Calculated properties

DFT-HSE06 predicts that ZnInGaSe₃Te [#1] has an effective mass of electrons of 0.16 m_0.
DFT-r2SCAN predicts that Au₂B₂S₂TeSe [#5] has an effective mass of electrons of 0.16 m_0.
mTASK predicts that AuTlCl₄ [#12] (remark: doubtful) has an effective mass of electrons of 1.01 m_0.
optPBE-vdW gives Na2PtS2 [Immm] (+1.6% uniaxial strain along [010]) (remark: doubtful) an effective mass of electrons of 0.42 m_0.
DFT-r2SCAN gives In4AlP4Sb [Imm2] (at 1 GPa) an effective mass of electrons of 0.10 m_0.
DFT-r2SCAN predicts that CSe₂ [#136] (at 4 GPa) has an effective mass of electrons of 0.63 m_0.
PBEsol+D3(BJ) gives LaSO [Cmce] (-1.2% biaxial strain in the (010) plane) an effective mass of electrons of 0.61 m_0.
r²SCAN+D3(BJ) predicts that SnS₂ [#166] (at 4 GPa) has an effective mass of electrons of 0.38 m_0.